{"formula": "Ge₂₇Sb₂₂Se₅₁ glass", "xc": "r²SCAN+rVV10", "remark": "a learned potential made the glass", "density [g/cm³]": 5.014, "Young's modulus [GPa]": 23.9, "mean coordination": 2.81, "mean bond length [Å]": 2.554, "formation energy [eV/atom]": -0.128}
{"formula": "glassy Fe₆₅Co₁₈Nb₁₇", "xc": "DFT-r2SCAN", "remark": "a learned potential made the glass", "density [g/cm³]": 8.114, "mean coordination": 12.7, "mean bond length [Å]": 2.644, "formation energy [eV/atom]": 0.111}
{"formula": "Si₇₉N₁₁B₁₀ glass (ρ = 2.330 g/cm³)", "xc": "r²SCAN+rVV10", "remark": "a learned potential made the glass", "Young's modulus [GPa]": 123, "mean coordination": 3.84, "mean bond length [Å]": 2.202, "formation energy [eV/atom]": 0.106, "pressure [GPa]": -1.2}
{"formula": "amorphous Si68Sr26P6 oxide", "xc": "r²SCAN+rVV10", "remark": "a learned potential made the glass", "density [g/cm³]": 2.928, "Young's modulus [GPa]": 61.0, "mean coordination of the cations": 4.62, "mean bond length [Å]": 1.970, "formation energy [eV/atom]": -3.06}
{"formula": "62.1HfO₂–21.4Y₂O₃–16.6Ta₂O₅ glass (mol%)", "xc": "r²SCAN with HSE06's shift", "remark": "a learned potential made the glass", "calculated Tauc gap [eV]": 5.02, "refractive index at 633 nm": 2.087}
{"formula": "amorphous Ge31As26P12Se31", "xc": "r²SCAN+rVV10", "remark": "a learned potential made the glass", "density [g/cm³]": 4.524, "Young's modulus [GPa]": 33.6, "mean coordination": 3.02, "mean bond length [Å]": 2.428, "formation energy [eV/atom]": -0.0159}
{"formula": "Zr₀.₆₆La₀.₂₈Al₀.₀₆O₀.₈₉₆N₀.₆₂₃ glass", "xc": "DFT-r2SCAN", "remark": "a learned potential made the glass", "static dielectric constant": 25.3}
{"formula": "amorphous As27Ge18Si11Se44", "xc": "r²SCAN+D3", "remark": "a learned potential made the glass", "calculated gap without tail states [eV]": 1.59}